Computed values

| Crystal | System | Method | Remark | C_Q (e²qQ/h) of ¹⁷O [MHz] | Asymmetry ηQ of the quadrupole coupling tensor |
|---|---|---|---|---|---|
| a-InGaZnO4 (cooling rate 270 K/ps) | O atom (bonded to 2 Ga and 1 Zn at 1.78 to 2.09 Å), defect-free, melt-quenched sample 1 | r2SCAN | such values missed their lab check; a learned potential made the glass | 4.86 | 0.34 |